Calculated properties

Q: What does HSE06 give for Mn_V (site 1 of 2) in V4Mo3 (R-3m, No. 166) (1 in 16)?
A: The density of states within about 0.4 eV of the Fermi level is 0.627 states/eV per atom.

Q: What does HSE06 give for BaMoO3 (R-3m, No. 166)?
A: The density of states within about 0.4 eV of the Fermi level is 0.319 states/eV per atom.

Task: estimate the r2SCAN result for neutral V_Pt in Ti2IrPtCu2Al2 (P-4m2, No. 115) (32-atom cell).
Answer: density of states within about 0.4 eV of the Fermi level 0.559 states/eV per atom

Task: estimate the PBEsol result for La6RuPt2Pd (R3, No. 146).
Answer: density of states within about 0.4 eV of the Fermi level 0.820 states/eV per atom

Q: What does r²SCAN+D3(BJ)-ATM give for a neutral Se-on-Te antisite (site 2 of 2) in Pt5S5Se3Te2 (P3m1) (45-atom cell)?
A: The density of states within about 0.4 eV of the Fermi level is 0.230 states/eV per atom.

Task: estimate the vdW-DF result for N_C (site 5 of 7) in Ti3TaNb3C7 (R3m, No. 160) (4.76% N).
Answer: density of states within about 0.4 eV of the Fermi level 0.314 states/eV per atom

Task: estimate the OFR2 result for ScZr2Fe (P4mm, No. 99).
Answer: density of states within about 0.4 eV of the Fermi level 0.944 states/eV per atom

Task: estimate the HSE06 result for CoPd4 (C2/m) (remark: doubtful: the cells may be in different spin or electronic states, so their differences needn't come from the stated change).
Answer: density of states within about 0.4 eV of the Fermi level 0.462 states/eV per atom

Task: estimate the r2SCAN result for Hf_Ca in Ca2Pt7GaSi3 (I-4m2, No. 119) (1 in 4).
Answer: density of states within about 0.4 eV of the Fermi level 0.301 states/eV per atom

Q: What does OFR2 give for neutral V_Ba (5-fold site) in Ba4Ag2Ga (R-3m, No. 166) (28-atom cell)?
A: The density of states within about 0.4 eV of the Fermi level is 0.849 states/eV per atom.

Task: estimate the HSE06 result for Cd_In (12-fold site) in HfCoIn5 (P4/mmm, No. 123) (1 in 20).
Answer: density of states within about 0.4 eV of the Fermi level 0.333 states/eV per atom

Q: What does r²SCAN+D3(BJ)-ATM+SOC give for Ti4TaAl2C3 (R3m, No. 160)?
A: The density of states within about 0.4 eV of the Fermi level is 0.323 states/eV per atom.

Q: What does PBEsol give for Ga_Ge in Mn3Ge (P63/mmc, No. 194) (16.7% Ga) (remark: doubtful)?
A: The density of states within about 0.4 eV of the Fermi level is 1.268 states/eV per atom, the spin polarisation near the Fermi level is 41.36 %, the net spin moment of the cell is 25.14 μB and the largest spin moment on one atom is 1.430 μB.

Q: What does GAM give for LuAuSi (P-6m2, No. 187) (remark: doubtful)?
A: The density of states within about 0.4 eV of the Fermi level is 0.301 states/eV per atom.

Task: estimate the HSE06 result for neutral V_Zn (8-fold site) in Y3Pt2Zn9 (C2/m, No. 12) (28-atom cell).
Answer: density of states within about 0.4 eV of the Fermi level 0.401 states/eV per atom

Task: estimate the HSE06 result for Hf_Nb (site 2 of 3) in ZrNb5C5 (P-1, No. 2) (1 in 15).
Answer: density of states within about 0.4 eV of the Fermi level 0.289 states/eV per atom